zircon-type hafnium orthosilicate, Al on the Hf site (AlHf) by r²SCAN => shortest Al–O separation, defect charge +1 1.88 angstrom, distance of the Al atom from the lattice site, charge +1 0.44 angstrom, shortest Al–O separation, defect charge 0 1.91 angstrom, distance of the Al atom from the lattice site, charge 0 0.33 angstrom